Simulation summary

Q: What does r2SCAN+rVV10 give for a neutral Mo vacancy (site 1 of 2) in Ta3Mo2Cr3N4 in P4mm (48-atom cell)?
A: The density of states within about 0.4 eV of the Fermi level is 0.376 states/eV per atom, the spin polarisation near the Fermi level is -1.70 %, the net spin moment of the cell is 10.59 μB and the largest spin moment on one atom is 2.339 μB.